| compound | symmetry | theory | result |
|---|---|---|---|
| Sr₃MnO₅ | I4/mcm, tetragonal | r²SCAN+U | ratio of bulk modulus to shear modulus 1.87; longitudinal sound velocity 5.56 km/s; vt 3.10 km/s; mean acoustic wave velocity 3.45 km/s; TD 419 K; minimum lattice thermal conductivity 1.1 W/mK |
| Ba₂AgZrSe₅ | Cmc2₁, orthorhombic | r²SCAN+rVV10 | Vzz(Ag) -4.91 ×10²¹ V/m²; Ag-site field-gradient asymmetry parameter 0.30; Vzz(Zr) -4.77 ×10²¹ V/m²; Zr-site field-gradient asymmetry parameter 0.41; Zr NQCC (absolute value) 20.3 MHz; highest Zr NQR frequency 5.91 MHz |
| TaV₂Rh | Ama2, orthorhombic | DFT-r2SCAN | reflectance at a wavelength of 450 nm 62 %; reflectance at a wavelength of 550 nm 70 %; reflectance at a wavelength of 633 nm 69 %; reflectance at a wavelength of 650 nm 69 % |
| AgInI₄ | I-4, tetragonal | DFT-r2SCAN | r²SCAN bandgap excluding SOC 2.24 eV |
| Al2O3 | P21/c | DFT-r2SCAN | shortest Al–O distance 1.80 Å |
| CdZnGa₄S₈ | P-4, tetragonal | DFT-r2SCAN | m*_DOS (electrons) 0.25 m₀; conduction band effective density of states Nc at room temperature 3e+18 cm^-3; splitting between the lowest and second-lowest conduction bands 0.85 eV; hole effective mass mp* 1.2 m₀; mdh* 4.2 m₀; effective density of states in the valence band at room temperature 2.2e+20 cm^-3 |
| LaRu2RhGa4 | R-3m | DFT-r2SCAN | L* 74; CIELAB a* 1; CIELAB yellow-blue coordinate b* 0.00; CIELAB chroma C* 1 |
| C₄H₂₀Cl₄CoN₂O₄ | P-1, triclinic | r²SCAN+U+rVV10 shifted to the HSE06 gap | long-wavelength refractive index 1.61; high-frequency dielectric constant 2.60; n at 589 nm 1.63; Δn(λ → ∞) 0.047; birefringence at a wavelength of 589 nm 0.048; Vd 57 |
| K₄CuV₅O₁₅Cl | P4, tetragonal | DFT-r2SCAN | Cu magnetic moment 0.70 Bohr magnetons |
| MgHfNb2N4 | P2/m | DFT-r2SCAN | bulk elastic modulus 270 GPa |
| YNiRu₂C | P4/mmm, tetragonal | DFT-r2SCAN | Vzz(Y) -2.20 ×10²¹ V/m²; Y-site field-gradient asymmetry parameter 0.00; Vzz(Ni) 4.16 ×10²¹ V/m²; Ni-site field-gradient asymmetry parameter 0.00; Ni NQCC (absolute value) 16.3 MHz; highest Ni NQR frequency 8.14 MHz |
| KFe₂PdBr₈ | Cm, monoclinic | DFT-HSE06 | calculated Eg^dir 1.42 eV |
| CuScSb₂S₅ | Cmc2₁, orthorhombic | r²SCAN+rVV10 | hole effective mass along the a axis 0.49 m₀; hole effective mass along c 1.4 m₀; m*h,b 17 m₀ |
| Eu₂ScMoO₆ | P2₁/c, monoclinic | r²SCAN+U | Vzz(Sc) -2.03 ×10²¹ V/m²; Sc-site field-gradient asymmetry parameter 0.95; Sc NQCC (absolute value) 10.8 MHz; highest Sc NQR frequency 2.09 MHz; Vzz(Mo) -10.3 ×10²¹ V/m²; Mo-site field-gradient asymmetry parameter 0.12 |
| BiRhSbO6 | P-31c | DFT-r2SCAN | Bader partial charge averaged over Bi sites 2.13 e; Bader partial charge averaged over Rh sites 1.62 e; Bader partial charge averaged over Sb sites 3.01 e; Bader partial charge averaged over O sites -1.13 e |
| Ba₃SrMg₄ | P4/mmm, tetragonal | DFT-r2SCAN | enthalpy of formation -0.05 eV atom⁻¹ |
| BaSr2Ni | Pnna | DFT-r2SCAN | Ba 5d partial density of states at the Fermi level per eV per Ba atom 0.47; Sr 4d partial density of states at the Fermi level per eV per Sr atom 0.36; Ni 3d partial density of states at the Fermi level per eV per Ni atom 0.084 |
| SrMg₉Au₂ | I4₁/amd, tetragonal | DFT-r2SCAN | reflectance at a wavelength of 450 nm 72 %; reflectance at a wavelength of 550 nm 74 %; reflectance at a wavelength of 633 nm 76 %; reflectance at a wavelength of 650 nm 77 % |
| Cs5AuI4 | I4/m | r²SCAN+rVV10 | enthalpy of formation -1.45 eV atom⁻¹ |
| CsTlCdBr4 | P21/m | r²SCAN shifted to the HSE06 gap with spin–orbit coupling | refractive index for 589 nm light polarised parallel to the b-axis 1.94; principal refractive index at 589 nm (axis close to the bc-plane normal) 1.97; principal index of refraction at λ = 589 nm with vibration direction 5° from c 2.03 |
| Tutton salt Rb₂Mg(SeO₄)₂·6H₂O | - | DFT-r2SCAN | Vzz(Rb) 2.06 ×10²¹ V/m²; Rb-site field-gradient asymmetry parameter 0.75; Rb NQCC (absolute value) 6.65 MHz; highest Rb NQR frequency 3.63 MHz; Vzz(Mg) -0.98 ×10²¹ V/m²; Mg-site field-gradient asymmetry parameter 0.37 |
| Cs₄Rb₃KH₈ | R-3m, rhombohedral | r²SCAN with spin–orbit coupling | spin-orbit-induced spin splitting in the valence band 0.00 meV; linear spin-splitting coefficient for holes 0.00 eV Å; conduction band spin-splitting energy 0.00 meV; spin-splitting strength α in the conduction band 0.00 eV Å |
| CoPd₂ | I4/mmm, tetragonal | DFT-r2SCAN | reflectance at a wavelength of 450 nm 62 %; reflectance at a wavelength of 550 nm 67 %; reflectance at a wavelength of 633 nm 68 %; reflectance at a wavelength of 650 nm 69 % |
| C₁₄H₁₂N₄O₃ | P-1, triclinic | r²SCAN+rVV10 | average volume per atom 9.1 Å³/atom |